Calculations on NaCrP2S6(010) surface (space group Fdd2, orthorhombic) with r2SCAN (remark: may be polar) yield a surface energy σ of 0.41 J/m2.
Calculations on Ni3Ga2As(20-21) surface (space group P-6m2, hexagonal) (spin-unpolarized) with r2SCAN yield a surface energy σ of 1.39 J/m2.
With r2SCAN, we obtain for the (20-23) surface of MnGe (space group P63/mmc) a surface energy σ of 1.32 J/m2.
With r2SCAN, we obtain for Na5BO4(130) surface (space group I222, orthorhombic) a surface energy σ of 0.63 J/m2.
With r2SCAN, we obtain for Mn3SiB(100) surface (space group Pm-3m, cubic) a surface energy σ of 1.18 J/m2.
Calculations on CaYMnZrO6(110) surface (space group Cc, monoclinic) with r2SCAN (remark: may be polar) yield a surface energy σ of 1.35 J/m2.
With r2SCAN, we obtain for the (20-25) surface of Mn2Fe2Co (space group R3m) a surface energy σ of 1.99 J/m2.
Calculations on the (130) surface of Zr5N6 (space group Cmcm) with r2SCAN yield a surface energy σ of 1.64 J/m2.